{"formula": "Zr15O8", "sg": "P31m", "xc": "a learned potential, on slabs that it relaxed and DFT didn't", "⟨γ⟩_Wulff (MLIP-relaxed slabs, not DFT-relaxed) [J m⁻²]": 1.13, "Wulff area fraction of the main facet family from slabs relaxed with a machine-learning potential but not with DFT [%]": 60, "equilibrium morphology flatness from MLFF-optimised slabs without DFT re-optimisation": 3.09, "elongation of the Wulff construction from slabs optimized with a machine learning interatomic potential but not with DFT": 1, "Wulff shape sphericity (MLIP-relaxed slabs, no DFT relaxation)": 0.74}